r²SCAN predicts that a single water molecule incorporated molecularly or as two hydroxyl groups in amorphous indium gallium zinc oxide (In:Ga:Zn = 2:1:2) (at a site beside a void where it rests at charge 0 as two hydroxyls, with O bonded to Zn at 2.09 Å, In at 2.25 Å, In at 2.29 Å, and O bonded to Zn at 1.95 Å, In at 2.30 Å) (remark: a learned potential made the glass; not checked against measurements, and a related check on crystals missed; one site in one model) has an energy of two hydroxyls relative to the intact molecule of -0.23 eV.
r²SCAN gives a single water molecule incorporated molecularly or as two hydroxyl groups in amorphous indium gallium zinc oxide (In:Ga:Zn = 3:1:1) (average over sites adjacent to voids) (remark: a learned potential made the glass; not checked against measurements, and a related check on crystals missed) an energy of two hydroxyls relative to the intact molecule of -0.43 eV.
r²SCAN predicts that one added water molecule (whole or as two hydroxyls) in amorphous In-Ga oxide (In:Ga = 2:1) (at a site beside a void where it rests at charge 0 as two hydroxyls, with O bonded to Ga at 1.91 Å, In at 2.25 Å, and O bonded to In at 2.09 Å, In at 2.13 Å) (remark: a learned potential made the glass; not checked against measurements, and a related check on crystals missed; one site in one model) has an energy of two hydroxyls relative to the intact molecule of -0.68 eV.
DD-PBE0 predicts that one added water molecule (whole or as two hydroxyls) in amorphous In-Ga-Zn oxide (In:Ga:Zn = 5:1:3) (mean over sites beside voids) (remark: a learned potential made the glass; not checked against measurements, and a related check on crystals missed) has an energy of two hydroxyls relative to the intact molecule of -0.91 eV.
HSE06 (relaxed in HSE06) gives a single water molecule incorporated molecularly or as two hydroxyl groups in amorphous indium gallium zinc oxide (In:Ga:Zn = 3:2:1) (at a site beside a void where it rests at charge 0 as two hydroxyls, with O bonded to Zn at 2.08 Å, In at 2.13 Å, In at 2.25 Å, and O bonded to In at 2.13 Å, In at 2.46 Å) (remark: a learned potential made the glass; not checked against measurements, and a related check on crystals missed; one site in one model) an energy of two hydroxyls relative to the intact molecule of 0.01 eV.
HSE06 predicts that one added water molecule (whole or as two hydroxyls) in amorphous Ga-Zn oxide (Ga:Zn = 5:1) (at a site beside a void where it rests at charge 0 as two hydroxyls, with O bonded to Ga at 1.97 Å, Ga at 2.08 Å, Ga at 2.11 Å, and O bonded to Ga at 1.86 Å, Ga at 2.15 Å) (remark: a learned potential made the glass; not checked against measurements, and a related check on crystals missed; one site in one model) has an energy of two hydroxyls relative to the intact molecule of -0.17 eV.
r²SCAN gives one added water molecule (whole or as two hydroxyls) in amorphous InGaZnO4 (at a site beside a void where it rests at charge 0 as two hydroxyls, with O bonded to Ga at 1.96 Å, Zn at 2.12 Å, In at 2.40 Å, and O bonded to Ga at 1.98 Å, Zn at 1.99 Å) (remark: a learned potential made the glass; not checked against measurements, and a related check on crystals missed; one site in one model) an energy of two hydroxyls relative to the intact molecule of -0.41 eV.
HSE06 predicts that one added water molecule (whole or as two hydroxyls) in amorphous In-Zn oxide (In:Zn = 2:1) (at a site beside a void where it rests at charge 0 as two hydroxyls, with O bonded to Zn at 2.00 Å, In at 2.17 Å, In at 2.56 Å, and O bonded to Zn at 1.93 Å, Zn at 1.98 Å, In at 2.55 Å) (remark: a learned potential made the glass; not checked against measurements, and a related check on crystals missed; one site in one model) has an energy of two hydroxyls relative to the intact molecule of -0.64 eV.
DD-PBE0 gives one added water molecule (whole or as two hydroxyls) in amorphous In-Zn oxide (In:Zn = 1:3) (at a site beside a void where it rests at charge 0 as two hydroxyls, with O bonded to Zn at 2.05 Å, Zn at 2.10 Å, In at 2.15 Å, and O bonded to Zn at 2.04 Å, Zn at 2.08 Å, Zn at 2.10 Å) (remark: a learned potential made the glass; not checked against measurements, and a related check on crystals missed; one site in one model) an energy of two hydroxyls relative to the intact molecule of -0.46 eV.
HSE06 predicts that a single water molecule incorporated molecularly or as two hydroxyl groups in amorphous indium gallium zinc oxide (In:Ga:Zn = 1:3:2) (at a site beside a void where it rests at charge 0 as two hydroxyls, with O bonded to Zn at 2.09 Å, In at 2.27 Å, In at 2.31 Å, and O bonded to Ga at 2.00 Å, Ga at 2.05 Å) (remark: a learned potential made the glass; not checked against measurements, and a related check on crystals missed; one site in one model) has an energy of two hydroxyls relative to the intact molecule of -0.07 eV.
HSE06 predicts that one added water molecule (whole or as two hydroxyls) in amorphous Ga2O3 (at a site beside a void where it rests at charge 0 as two hydroxyls, with O bonded to Ga at 1.92 Å, Ga at 1.94 Å, and O bonded to Ga at 1.88 Å, Ga at 1.95 Å) (remark: a learned potential made the glass; not checked against measurements, and a related check on crystals missed; one site in one model) has an energy of two hydroxyls relative to the intact molecule of -0.65 eV.
HSE06 predicts that one added water molecule (whole or as two hydroxyls) in amorphous In-Zn oxide (In:Zn = 5:1) (at a site beside a void where it rests at charge 0 as two hydroxyls, with O bonded to In at 2.14 Å, In at 2.16 Å, and O bonded to In at 2.29 Å, In at 2.29 Å, In at 2.34 Å) (remark: a learned potential made the glass; not checked against measurements, and a related check on crystals missed; one site in one model; includes a lasting rearrangement of the glass) has an energy of two hydroxyls relative to the intact molecule of -1.20 eV.
r²SCAN predicts that one added water molecule (whole or as two hydroxyls) in amorphous In-Ga-Zn oxide (In:Ga:Zn = 1:3:6) (at a site beside a void where it rests at charge 0 as two hydroxyls, with O bonded to Zn at 2.02 Å, Zn at 2.12 Å, In at 2.28 Å, and O bonded to Zn at 1.97 Å, Ga at 1.99 Å) (remark: a learned potential made the glass; not checked against measurements, and a related check on crystals missed; one site in one model) has an energy of two hydroxyls relative to the intact molecule of -0.41 eV.
r²SCAN predicts that one added water molecule (whole or as two hydroxyls) in amorphous In-Ga oxide (In:Ga = 1:5) (at a site beside a void where it rests at charge 0 as two hydroxyls, with O bonded to Ga at 1.88 Å, Ga at 1.90 Å, and O bonded to Ga at 1.96 Å, Ga at 2.10 Å) (remark: a learned potential made the glass; not checked against measurements, and a related check on crystals missed; one site in one model) has an energy of two hydroxyls relative to the intact molecule of -0.41 eV.
DD-PBE0 gives a single water molecule incorporated molecularly or as two hydroxyl groups in amorphous indium gallium zinc oxide (In:Ga:Zn = 2:1:3) (at a site beside a void where it rests at charge 0 as two hydroxyls, with O bonded to Zn at 2.16 Å, In at 2.19 Å, Zn at 2.29 Å, and O bonded to Zn at 2.02 Å, Zn at 2.16 Å, In at 2.16 Å) (remark: a learned potential made the glass; not checked against measurements, and a related check on crystals missed; one site in one model) an energy of two hydroxyls relative to the intact molecule of -1.24 eV.
HISS predicts that one added water molecule (whole or as two hydroxyls) in amorphous Ga-Zn oxide (Ga:Zn = 2:1) (at a site beside a void where it rests at charge 0 as two hydroxyls, with O bonded to Ga at 1.88 Å, Ga at 1.95 Å, and O bonded to Ga at 1.83 Å) (remark: a learned potential made the glass; not checked against measurements, and a related check on crystals missed; one site in one model; includes a lasting rearrangement of the glass) has an energy of two hydroxyls relative to the intact molecule of -0.42 eV.
r²SCAN gives a single water molecule incorporated molecularly or as two hydroxyl groups in amorphous indium gallium zinc oxide (In:Ga:Zn = 2:1:1) (at a site beside a void where it rests at charge 0 as two hydroxyls, with O bonded to Zn at 2.07 Å, In at 2.16 Å, In at 2.55 Å, and O bonded to Zn at 1.99 Å, In at 2.10 Å) (remark: a learned potential made the glass; not checked against measurements, and a related check on crystals missed; one site in one model; includes a lasting rearrangement of the glass) an energy of two hydroxyls relative to the intact molecule of -0.66 eV.
HISS gives a single water molecule incorporated molecularly or as two hydroxyl groups in amorphous indium gallium zinc oxide (In:Ga:Zn = 1:2:1) (at a site beside a void where it rests at charge 0 as two hydroxyls, with O bonded to Ga at 1.88 Å, Ga at 1.90 Å, and O bonded to Ga at 1.98 Å, Ga at 2.00 Å) (remark: a learned potential made the glass; not checked against measurements, and a related check on crystals missed; one site in one model) an energy of two hydroxyls relative to the intact molecule of -0.60 eV.
HISS gives one added water molecule (whole or as two hydroxyls) in amorphous In-Ga oxide (In:Ga = 1:2) (at a site beside a void where it rests at charge 0 as two hydroxyls, with O bonded to Ga at 1.86 Å, Ga at 2.09 Å, and O bonded to Ga at 1.89 Å, Ga at 2.07 Å) (remark: a learned potential made the glass; not checked against measurements, and a related check on crystals missed; one site in one model; includes a lasting rearrangement of the glass) an energy of two hydroxyls relative to the intact molecule of -0.83 eV.
HISS gives a single water molecule incorporated molecularly or as two hydroxyl groups in amorphous indium gallium zinc oxide (In:Ga:Zn = 10:1:1) (at a site beside a void where it rests at charge 0 as two hydroxyls, with O bonded to In at 2.24 Å, In at 2.24 Å, In at 2.25 Å, and O bonded to Zn at 1.95 Å, In at 2.15 Å) (remark: a learned potential made the glass; not checked against measurements, and a related check on crystals missed; one site in one model) an energy of two hydroxyls relative to the intact molecule of -0.46 eV.
HSE06 (relaxed in HSE06) gives a single water molecule incorporated molecularly or as two hydroxyl groups in amorphous indium gallium zinc oxide (In:Ga:Zn = 1:1:4) (at a site beside a void where it rests at charge 0 as two hydroxyls, with O bonded to Zn at 1.97 Å, Zn at 1.98 Å, Zn at 2.00 Å, and O bonded to Zn at 1.88 Å, Zn at 2.10 Å, Ga at 2.14 Å) (remark: a learned potential made the glass; not checked against measurements, and a related check on crystals missed; one site in one model; includes a lasting rearrangement of the glass; the glass itself moved as HSE06 relaxed it) an energy of two hydroxyls relative to the intact molecule of -0.29 eV.
HISS predicts that one added water molecule (whole or as two hydroxyls) in amorphous In2O3 (at a site beside a void where it rests at charge 0 as two hydroxyls, with O bonded to In at 2.16 Å, In at 2.29 Å, In at 2.31 Å, and O bonded to In at 2.12 Å, In at 2.24 Å, In at 2.63 Å) (remark: a learned potential made the glass; not checked against measurements, and a related check on crystals missed; one site in one model) has an energy of two hydroxyls relative to the intact molecule of -0.76 eV.
DD-PBE0 predicts that a single water molecule incorporated molecularly or as two hydroxyl groups in amorphous indium gallium zinc oxide (In:Ga:Zn = 4:1:1) (at a site beside a void where it rests at charge 0 as two hydroxyls, with O bonded to In at 2.06 Å, In at 2.18 Å, and O bonded to Zn at 1.98 Å, In at 2.10 Å) (remark: a learned potential made the glass; not checked against measurements, and a related check on crystals missed; one site in one model; includes a lasting rearrangement of the glass) has an energy of two hydroxyls relative to the intact molecule of -1.25 eV.
HISS predicts that a single water molecule incorporated molecularly or as two hydroxyl groups in amorphous indium gallium zinc oxide (In:Ga:Zn = 1:4:1) (at a site beside a void where it rests at charge 0 as a whole molecule, with O bonded to In at 2.24 Å) (remark: a learned potential made the glass; not checked against measurements, and a related check on crystals missed; one site in one model) has an energy of two hydroxyls relative to the intact molecule of 0.08 eV.
HSE06 predicts that one added water molecule (whole or as two hydroxyls) in amorphous In-Ga-Zn oxide (In:Ga:Zn = 1:1:2) (at a site beside a void where it rests at charge 0 as two hydroxyls, with O bonded to Ga at 1.89 Å, Zn at 2.05 Å, and O bonded to Ga at 1.91 Å, In at 2.11 Å) (remark: a learned potential made the glass; not checked against measurements, and a related check on crystals missed; one site in one model; includes a lasting rearrangement of the glass) has an energy of two hydroxyls relative to the intact molecule of -0.24 eV.
HSE06 predicts that a single water molecule incorporated molecularly or as two hydroxyl groups in amorphous indium gallium zinc oxide (In:Ga:Zn = 4:2:3) (at a site beside a void where it rests at charge 0 as two hydroxyls, with O bonded to Zn at 1.93 Å, Ga at 1.96 Å, and O bonded to Ga at 1.92 Å, Zn at 1.97 Å, In at 2.44 Å) (remark: a learned potential made the glass; not checked against measurements, and a related check on crystals missed; one site in one model) has an energy of two hydroxyls relative to the intact molecule of -0.84 eV.
HSE06 (relaxed in HSE06) gives one added water molecule (whole or as two hydroxyls) in amorphous In-Ga oxide (In:Ga = 3:1) (at a site beside a void where it rests at charge 0 as two hydroxyls, with O bonded to Ga at 1.97 Å, In at 2.23 Å, In at 2.63 Å, and O bonded to Ga at 1.91 Å, In at 2.28 Å) (remark: a learned potential made the glass; not checked against measurements, and a related check on crystals missed; one site in one model) an energy of two hydroxyls relative to the intact molecule of -0.86 eV.
HSE06 predicts that a single water molecule incorporated molecularly or as two hydroxyl groups in amorphous indium gallium zinc oxide (In:Ga:Zn = 5:1:6) (at a site beside a void where it rests at charge 0 as two hydroxyls, with O bonded to Zn at 2.01 Å, Zn at 2.18 Å, In at 2.21 Å, and O bonded to Ga at 2.04 Å, In at 2.35 Å, Zn at 2.38 Å) (remark: a learned potential made the glass; not checked against measurements, and a related check on crystals missed; one site in one model; includes a lasting rearrangement of the glass) has an energy of two hydroxyls relative to the intact molecule of -0.53 eV.